r2SCAN+rVV10 on rescaled rev-vdW-DF2 geometries run on Ru in place of one Si atom 0.6 Å below the Si-terminated hexagonal MoSi2(10-11) surface (remark: the same calculation in rev-vdW-DF2 missed its lab check on pure metals) finished: Ru_Si defect formation energy with chemical potentials from solid Ru and solid Si = 1.48 eV, E_segr from a like site at 4.5 Å depth to this site (negative if exothermic) = -0.81 eV
r2SCAN-D4/SMD//B3LYP-D4 run on formation of GaF(OH)2(H2O) and Ga(OH)3(H2O) from H2O and Ga(OH)2(OGaF(OH)(H2O))(H2O) in aqueous solution, undissociated molecules at 1 mol/L in pure water, no explicit solvent (remark: checked against only a few measurements) finished: ΔG_rxn at 25 °C = 39.3 kJ mol⁻¹
r2SCAN run on amorphous In-Ga-Zn oxide (In:Ga:Zn = 5:1:3), O atom (bonded to 2 In and 2 Zn; 2.96 Å from the defect) at an O vacancy (charge 0; the missing O was bonded to 1 Ga and 2 Zn; nearest metals Ga at 1.6 Å, Zn at 1.7 Å, Zn at 1.7 Å, Zn at 3.0 Å and Zn at 3.2 Å) (remark: such values missed their lab check; a learned potential made the glass) finished: NQCC C_Q for ¹⁷O = 1.74 MHz, electric field gradient asymmetry parameter = 0.66
r2SCAN run on monoclinic ZnGaInO4 (P2/m, #10), N(O)–V(O) center, Ga and Zn ordered in rows, charge +1, Cs symmetry finished: interatomic distance d_N–Ga from the defect N, averaged over 2 adjacent Ga atoms = 1.878 Å, total spin moment m_spin = 0 μB
r2SCAN on r2SCAN+rVV10 geometries run on clean NiAl(110) surface, Cl atom (bonded to B, and to Al of the surface; one of 2 alike) of intact adsorbed BCl3, coverage 1.08 per nm² finished: ground-state partial charge on Cl from Bader analysis = -0.75 e, QTAIM charge of Cl in the presence of the core hole, including the hole's charge = -0.10 e, increase in the adsorbate's Bader electron population with the core hole (an overestimate of the charge transfer) = 0.51
HSE06 on r2SCAN geometries run on a-In–Ga–Zn–O with cation ratio In:Ga:Zn = 2:3:1, Zn atom (bonded to 4 O; 3.71 Å from the defect) at interstitial H (charge -1; as H on metal; nearest metals Zn at 1.6 Å, Ga at 2.6 Å, Ga at 2.7 Å, Ga at 3.1 Å and Ga at 3.1 Å) (remark: such values missed their lab check; a learned potential made the glass; usually not the lowest form at this charge) finished: ⁶⁷Zn NMR quadrupolar coupling parameter C_Q = 23.7 MHz
LAK on r2SCAN geometries run on a-In–Ga–Zn–O with cation ratio In:Ga:Zn = 5:1:6, O atom (bonded to 3 In and 1 Zn at 1.94 to 2.25 Å), defect-free, quenched sample 3 (remark: such values missed their lab check; a learned potential made the glass; the sign means little, as η is near 1) finished: NQCC C_Q for ¹⁷O = -1.83 MHz
r2SCAN ΔSCF on r2SCAN+rVV10 geometries run on bare C54-TiSi2(001), O atom (bonded to O, and to Ti of the surface) of intact adsorbed O2, coverage 0.64 per nm² (remark: its lab check passed, but had no case like this; the thin slab distorts; the surface is metastable, as it has a lower form; at best metastable, as a reacted form is lower) finished: O 1s BE (vs. EF, one-point calibration to experiment) = 531.17 eV
r2SCAN run on cubic C (Fd-3m, #227), migration of the beryllium interstitial, path: the lowest for long-range travel, charge +2 finished: migration barrier = 1.35 eV
HSE06 run on polar orthorhombic (Pca21) HfO2 with Y on 3.12% of the cation sites and Nb on 3.12% of the cation sites, stress-free, one quasi-random Hf30YNbO64 cell, single domain, axis 1 the long one and 3 along the polarization as counted from fluorite (remark: not checked against measurements) finished: d33 = -1.6 pm/V, d31 = -4.6 pm/V, d32 = -1.5 pm/V, d15 = -3.7 pm/V, d24 = 5.9 pm/V, substrate-clamped piezoelectric response d33,f along c = -3.27 pm/V
r2SCAN+rVV10 run on bare W(110), (cyclopentadienyl)tris(dimethylamido)hafnium adsorbed on a full inhibitor layer of benzenethiol (bound by PhSH → C6H5* + S* + ½ H2; 2.0 per nm²), less one molecule per cell,, 1.48 nm² cell (remark: not checked against measurements) finished: energy of molecular adsorption, with negative values meaning bound = -1.78 eV
r2SCAN+rVV10 run on an adatom of Al on free-standing monolayer GaSe (remark: one charge is never the lowest in HSE06 (negative U); such values missed their lab check) finished: E(1+/0) - E_VBM = 1.88 eV, E_CBM - E(1+/0) = 0.71 eV, (+1/0) charge transition level relative to the vacuum level = -4.20 eV, E(0/1-) - E_VBM = 1.98 eV, E_CBM - E(0/1-) = 0.61 eV, (0/-1) charge transition level relative to the vacuum level = -4.10 eV